Calculated properties

With DFT (PBE), we obtain for CoGe<sub>2</sub>Pt (Pmc2<sub>1</sub>) a crystallographic density D<sub>x</sub> of 11.07 g cm⁻³, a mean nearest-neighbour (NN) spacing of 2.401 Å, a unit-cell parameter a of 3.561 Å, a b of 6.174 Å, a c-axis length of 5.451 Å and a ⟨d<sub>NN</sub>⟩ (Co site, 6-fold coordination) of 2.419 Å.
With DFT (PBE), we obtain for Ba2Sn2O5S (Pmmm) a crystallographic density D<sub>x</sub> of 6.192 g cm⁻³, a mean nearest-neighbour (NN) spacing of 2.284 Å, a unit-cell parameter a of 4.181 Å, a b of 4.744 Å, a c-axis length of 8.437 Å and an average distance from the Sn site to the atoms in its nearest-neighbour shell of 2.073 Å.
With DFT (PBEsol), we obtain for cubic BaNiWSnO6 (F-43m) a crystallographic density D<sub>x</sub> of 7.870 g cm⁻³, a mean nearest-neighbour (NN) spacing of 2.117 Å, a unit-cell parameter a of 7.946 Å and a ⟨d<sub>NN</sub>⟩ (Ni site, 6-fold coordination) of 2.044 Å.
Calculations on GeSe (germanium monoselenide) (P6<sub>3</sub>/mmc) with rev-vdW-DF2 yield a crystallographic density D<sub>x</sub> of 5.487 g cm⁻³, a mean nearest-neighbour (NN) spacing of 2.846 Å, a unit-cell parameter a of 3.903 Å, a c-axis length of 6.954 Å and a minimum distance from Ge to any other atom of 2.846 Å. As measured, GeSe (orthorhombic, Pnma) has a density of 5.6 g/cm³ (298 K).
With DFT (PBEsol), we obtain for FeAl (iron monoaluminide) (Pm-3m) (+1% equibiaxial strain in (110)) a crystallographic density D<sub>x</sub> of 5.886 g cm⁻³, a mean nearest-neighbour (NN) spacing of 2.464 Å, a shortest Al nearest-neighbour distance of 2.464 Å and a longest Al bond length in the first coordination shell of 2.489 Å. Measurements on unstrained FeAl (Pm-3m) find a density of 5.56 g/cm³.
Calculations on HfO<sub>4</sub>Sn (R-3m) with DFT (PBE) yield a crystallographic density D<sub>x</sub> of 8.973 g cm⁻³, a mean nearest-neighbour (NN) spacing of 2.193 Å, a unit-cell parameter a of 3.553 Å, a c-axis length of 18.34 Å and a ⟨d<sub>NN</sub>⟩ (Sn site, 8-fold coordination) of 2.223 Å.
With DFT (PBE), we obtain for B2 CoTi (Pm-3m) a crystallographic density D<sub>x</sub> of 6.695 g cm⁻³, a mean nearest-neighbour (NN) spacing of 2.582 Å, a unit-cell parameter a of 2.981 Å and a ⟨d<sub>NN</sub>⟩ (Co site, 8-fold coordination) of 2.582 Å. Measurements on it find a = 2.994 Å (bcc, 298 K).
With DFT (PBE), we obtain for HfN<sub>3</sub>TaTi (P3m1) a crystallographic density D<sub>x</sub> of 11.58 g cm⁻³, a mean nearest-neighbour (NN) spacing of 2.191 Å, a unit-cell parameter a of 3.125 Å, a c-axis length of 7.619 Å and a ⟨d<sub>NN</sub>⟩ (Ta site, 6-fold coordination) of 2.209 Å.